[r2SCAN+rVV10] AgCl (111)/CaF2 (111): work of separation = 0.415 J/m², shortest distance across = 2.43 Å, interface dipole = 0.406 eV
[r2SCAN+rVV10 with HSE06 band edges] Ta3N5 (001)/MgBr2 (0001): valence offset (film less substrate) = 3.08 eV, conduction offset (film less substrate) = -0.143 eV